Simulation summary

bare NiSi(010), in the setting Pnma, whose b is the shortest axis, surface Ni atom (bonded to 4 Si, and to Mo of the adsorbate; 0.1 Å above the adsorbate-free surface's top heavy atom) beside reacted Mo(CO)6 (split into C5MoO5 (on Ni and Si) and CO (on Ni)), coverage 0.89 per nm² / r2SCAN ΔSCF on r2SCAN+rVV10 geometries (remark: its lab check passed, but had no case like this; the thin slab distorts; the surface is metastable, as it has a lower form; other products may be lower) / ΔBE(Ni 2p3/2) vs. the substrate peak -0.80 eV / Ni 2p3/2 core-level shift excluding final-state screening, relative to the same line of the substrate -0.81 eV / relaxation contribution to the Ni 2p3/2 chemical shift with respect to the substrate peak 0.01 eV